DFT results

Task: estimate the LAK on r²SCAN geometries result for an O atom (bonded to 2 In, 1 Ga and 1 Zn; 2.51 Å from the defect) at interstitial H (charge -1; as a hydroxyl; nearest metals Zn at 2.3 Å, Ga at 2.3 Å, In at 2.5 Å, Ga at 2.8 Å and In at 2.8 Å) in a-InGaZnO$_{4}$ model prepared by cooling at 3 K/ps (remark: such values missed their lab check; a learned potential made the glass; it may ionize in a larger cell; metals trap two of the electrons, and in HSE06 such forms are almost never as stable as charge +1; the sign means little, as η is near 1).
Answer: ¹⁷O QCC (C_Q) 2.65 MHz

Task: estimate the rev-vdW-DF2//r²SCAN+rVV10 result for O adsorbed on clean diamond C(100)-2×1 with unbuckled dimers, 4.0 atoms/nm² (1.01 nm² supercell) (remark: a rebuilt layer, which a real surface needn't reach; its electronic state is in doubt; r2SCAN+rVV10 missed its lab check on level shifts; r2SCAN+rVV10's magnetism here may be an artefact).
Answer: change in the vacuum level from the unmodified surface, with potentials aligned deep in the slab 0.94 eV

Q: What does GGA-PBEsol give for LiTaO$_{3}$ (R3c) (LiNbO$_{3}$-type crystal, [0001] compressive loading, cell otherwise free to relax) (remark: past the first instability in r2SCAN)?
A: The compressive Cauchy stress at a compressive strain of 26% is 54.2 GPa, the compressive Cauchy stress at a compressive strain of 28% is 56.5 GPa and the compressive Cauchy stress at a compressive strain of 30% is 58.7 GPa.

Task: estimate the r²SCAN+rVV10 result for the etch step (*O)(*Si)(*SiF)SiF + HF(g) → (*O)(*Si)SiF2 + *SiHF (HF breaking the Si-Si dimer bond; O inserted in one of its back bonds) on Si(100)(2×1) with two F atoms per dimer (one on each Si) (cell area 1.18 nm²) (remark: this method missed its lab check on barriers).
Answer: intrinsic activation barrier (referenced to the adsorbed reactants) 1.56 eV, transition-state energy minus the sum of the isolated reactant energies 1.16 eV and energy barrier for the reverse reaction 3.20 eV